First-principles data

1. bare TiN(100), reaction Hthd → C11H19O2* + H* (by C-H scission, with the H going to the surface's N; Hthd = 2,2,6,6-tetramethyl-3,5-heptanedione (enol)), 1.78 nm² cell: r2SCAN+rVV10 length of the new H-N bond in the product 1.05 Å